Computed values

| crystal | symmetry | system | method | remark | result |
|---|---|---|---|---|---|
| alpha-GaN | - | defect pair of B at the Ga position and Al at the Ga position (B_Ga–Al_Ga), charge +1, Cs symmetry, local vibrational mode: the 7th highest of 10 found about its light atoms, in a phonon gap | r2SCAN | further local modes may be missing | fraction of the mode's kinetic energy on an N atom 1.53 Å from the defect's B (larger fraction of 2 such atoms) 0.20; fraction of the mode's kinetic energy on an N atom 1.53 Å from the defect's B (smaller fraction of 2 such atoms) 0.20; fraction of the mode's kinetic energy localized on the defect's B atom 0.18; fraction of the mode's kinetic energy on one N atom 1.54 Å from the defect B atom 0.14; fraction of the mode's kinetic energy on one N atom 1.88 Å from the defect Al atom 0.06; fraction of the mode's kinetic energy localized on the defect's Al atom 0.03 |
| beta-Si₃N₄ | - | defect pair of a N monovacancy and C at the Si position (V_N–C_Si), N site with Si coordination number 3 and average bond distance 1.73 Å, supercell moment 1 μB for charge +2, 0 μB for charge +1 | HSE06 | one charge is never the lowest (negative U); such barriers missed their lab check, and real ones can be far lower | height of the crossing point above the initial-state minimum in the configuration coordinate diagram, hole capture at q = +1 0.23 eV |
| pristine Rh(111) | - | ordered monolayer of C6H6O (R-OH → RO* + ½ H2, R = phenyl), packing density 4.02 molecules/nm², 2 per supercell | optB88-vdW on rev-vdW-DF2 geometries | this kind of calculation missed its lab check; such changes were mostly too negative; noisy by about 0.05 eV; a ring has leant over, and binds through its carbons | ΔΦ -0.84 eV |
| polar orthorhombic (Pca21) HfO₂ with Ce on 12.5% of the cation sites | - | ε = 0% (biaxial), (001) film, Hf₂₈Ce₄O₆₄ SQS supercell, uniform P reversal, oxygen moving across the cation planes via a Pbcm structure | PBEsol | the same calculation in r2SCAN+rVV10 missed its lab check; real films switch at far lower fields | intrinsic coercive field from the maximum slope of the switching path, forward 16.7 MV/cm; backward-switching intrinsic E_c, from the steepest gradient of the energy–polarization path 16.7 MV/cm |
| clean, distorted cubic TaN(100) surface | - | N atom (bonded to 2 C and Sn; N-C 1.45 Å, N-Sn 2.07 Å) of intact adsorbed Sn(NMe2)4, coverage = 0.65/nm2 | r²SCAN on r²SCAN+rVV10 geometries | the thin slab distorts; the surface is metastable, as it has a lower form; at best metastable, as a reacted form is lower; the hole is probably overscreened in this small cell; a charge-transfer final state, so the main line may lie higher | net Bader charge of the core-ionized nitrogen atom, core-hole charge included -1.18 e; screening electrons gained by the adsorbate with the core hole (Bader count, which overstates charge transfer) 0.75 |
| reaction Ir(acac)3* + O* → Ir(CH3C(O)CC(CH3)O)(acac)2* + OH* on Ir(211) precovered with 5.5 O per nm² | - | 1.82 nm² cell, acac: acetylacetonate | rev-vdW-DF2 | the layer rearranges into a higher form than its reference, and a lower one may exist; the search may have missed a lower arrangement of the layer | stretched C-H bond length in the TS geometry (bond breaking) 1.44 angstrom; d_TS(H-O), forming bond 1.17 angstrom; abs(ν_imag) at the TS, rigid slab 1098 1/cm; q_Bader(ads) at the TS -0.24 e; change in forward activation energy on including zero-point energy -0.15 eV |
| monoclinic ZrO2 | P21/c | In on Zr's site, charge 0, spin 1/2, about C1 symmetry, nucleus: O with 3 Zr at 2.18 to 2.30 Å and 1 In at 2.20 Å, 2.63 Å from the atom with the most spin | r²SCAN on HSE06 geometries | a lower, rearranged state exists | ¹⁷O quadrupole coupling constant -1.42 MHz; Voronoi spin population of the atom 0.025 electrons |
| Al(N(CH3)2)2(CH3) adsorbed on Al-terminated γ-TiAl(110) | - | - | detailed balance with unit sticking on rev-vdW-DF2 | this method missed its lab check on binding energies | log₁₀ of the desorption rate coefficient in s⁻¹ at 300 °C -2.2; log₁₀ of the desorption rate coefficient in s⁻¹ at 400 °C 1.1 |
| amorphous Y2O3 | - | reaction Y-O + NH3 → Y-NH2 + H-O of one molecule with one Y-O bond, at one 2.19 Å bond picked for a low transition state, with the attacked Y bonded to 6 O, and the leaving O to 3 Y at angles of 113° and 124° to the bond, at the transition state | r²SCAN+rVV10 | a learned potential made the glass; other bonds change too; the attacked bond doesn't fully break | Bader atomic charge Q of the attacked yttrium centre 2.19 e; Bader charge q(O) of the leaving atom -1.43 e; atoms-in-molecules (AIM) net charge of the molecule's nitrogen -1.44 e; AIM charge on the hydrogen atom being transferred 0.57 e |
| amorphous In-Zn oxide (In:Zn = 1:1) | - | O atom (of a hydroxyl; neighbours In at 2.08 Å (which has 5 O), In at 2.32 Å (6 O), In at 2.39 Å (6 O); H at 1.013 Å; 1.01 Å from the defect) at interstitial H (charge +1; as a hydroxyl; nearest metals Zn at 2.5 Å, In at 2.6 Å, In at 2.6 Å, In at 2.7 Å and In at 3.1 Å) | HSE06 on r²SCAN geometries | such values missed their lab check; a learned potential made the glass; includes a lasting rearrangement of the glass | electric quadrupole coupling constant C_Q of the O-17 nucleus 3.98 MHz; quadrupole asymmetry parameter η 0.63 |
| beta-Ga₂O₃ | - | defect pair of Li at the Ga position and Ca at the Ga position (Li_Ga–Ca_Ga), lowest formation energy configuration for each q | r2SCAN | not checked against measurements | lowest principal value of the force dipole tensor at defect charge q = -1, Fermi level at the top of the valence band (positive when it dilates the crystal) 0.7 eV; middle eigenvalue of the elastic dipole tensor, charge state -1, E_F at the valence band maximum (positive for lattice expansion) 16.6 eV; highest principal component of the elastic dipole tensor, P_max (charge state -1, Fermi level at the valence band maximum, positive for expansion of the host) 17.8 eV |
| Si | Fd-3m | W interstitial at the 90° Shockley partial dislocation, Burgers vector 1/6⟨112⟩, line along ⟨110⟩, glide plane (111), core structure: glide set, with the single-period reconstruction, one defect per 15.4 Å of line | r2SCAN | this method missed its lab check | defect–dislocation interaction energy at defect charge q = 0, with attraction counted as positive 0.78 eV; defect–dislocation interaction energy at defect charge q = +1, with attraction counted as positive 0.75 eV |